Calculated properties

At the r²SCAN level, Li₂MgSiS₄ (Pmn2₁) shows an effective electron mass in the a direction of 0.42 m_e, an electron effective mass along b of 0.54 m_e and an electron m* (∥ c) of 2.7 m_e. According to r²SCAN, BaBiMgF7 (P21/c) has an effective mass of electrons at an angle of 3° to the crystallographic a axis of 1.3 m_e, an electron effective mass along b of 3.9 m_e and an effective electron mass at 3° to the ab-plane normal of 9.1 m_e. At the r²SCAN level, Li₃SbSe₃ (R3c) shows a mn* parallel to the (001) plane of 0.51 m_e and an electron m* (∥ c) of 0.83 m_e. At the r²SCAN+rVV10 level, C10H16Cl2N2O4 (P21/c) shows an effective electron mass at 10° to the ab-plane normal of 47 m_e. At the r²SCAN+U level, CaMnSiO₄ (Pnma) shows an electron effective mass along b of 0.48 m_e, an electron m* (∥ c) of 0.48 m_e and an effective electron mass in the a direction of 0.50 m_e. At the r²SCAN level, YAgGe₂S₆ (C2/c) shows an effective mass of electrons at an angle of 17° to the normal of the (100) plane of 0.63 m_e, an electron effective mass along b of 1.4 m_e and a conduction-band effective mass at 17° from the c axis of 2.8 m_e. According to r²SCAN+rVV10, RaPbBr₄ (P4/mmm) has a mn* parallel to the (001) plane of 0.30 m_e and an electron m* (∥ c) of 1.1 m_e. At the r²SCAN+U level, LaCuZnFeO₆ (Pc) shows an electron effective mass me* at 18° to [101] of 0.97 m_e, an electron effective mass along b of 1.5 m_e and an electron effective mass me* at 18° to [10−1] of 2.2 m_e. According to r²SCAN+rVV10, C₁₃H₁₄MnNO₃ (C2) has an electron effective mass along b of 4.5 m_e and an effective electron mass at 4° to the ab-plane normal of 5.2 m_e. At the r²SCAN level, KAl(SO4)2 (C2/m) shows an electron effective mass along b of 0.53 m_e, an effective electron mass at 3° to the ab-plane normal of 0.55 m_e and an effective mass of electrons at an angle of 3° to the crystallographic a axis of 0.57 m_e. According to r²SCAN, ReSbO₆ (P2₁/m) has an electron effective mass along b of 1.1 m_e, an effective mass of electrons at an angle of 12° to the crystallographic a axis of 1.6 m_e and an effective electron mass at 12° to the ab-plane normal of 4.7 m_e. According to r²SCAN+rVV10, Fr₂HgCl₂F₂ (I4/mmm) has a mn* parallel to the (001) plane of 0.71 m_e and an electron m* (∥ c) of 0.34 m_e.